crystal & case & theory & remark & result \\
\hline
Si(111):H (1 H per top Si) & etch step (*Si)3SiH + F(g) → (*Si)3Si• + HF(g) (F• taking H), lateral cell size: 1.15 nm² & HSE06-D3(BJ)//r2SCAN+rVV10 with a ωB97M-V cluster correction & r2SCAN+rVV10 missed its lab check on barriers; a lower path may exist; no saddle was found; semilocal DFT tends to lower or remove radicals' barriers & overall barrier (largest rise from any state to a later one, desorption included) 0.11 eV \\
α-cristobalite SiO2(101) with 4.9 single silanols per nm² & etch step (*O)3Si(OCH3) + HF(g) + H2O(g) → (*O)2SiF(OCH3) + *OH + H2O(g) (HF breaking the Si-O back bond, with H2O as the proton's relay), 1.63 nm² cell & r2SCAN+rVV10 & this method missed its lab check on barriers; a better way to the gas may need less & overall barrier (largest rise from any state to a later one, desorption included) 1.65 eV \\
HfO2(-111) (monoclinic, fluorinated surface, 18.3 F/nm²) & ligand transfer F* + BBr3 → Br* + BFBr2, which hands Br to a top Hf atom (originally bonded to 5 F and 3 O), in-plane supercell area: 1.31 nm2 & RPBE//r2SCAN+rVV10 & r2SCAN+rVV10 missed its lab check on barriers; a lower path may exist; a surface atom is also pulled from its site; the product has a lower form; the starting site has a lower form; the surface is metastable, as it has a lower form & overall barrier (largest rise from any state to a later one, desorption included) 0.79 eV \\
nitrogen in-diffusion at Ir(100) & nitrogen coverage 1.7 nm⁻², from the most favorable site on the surface to the most favorable one at most 2.15 Å beneath it & rev-vdW-DF2 & the real surface reconstructs, unlike this one & overall barrier (without zero-point energy) 2.54 eV \\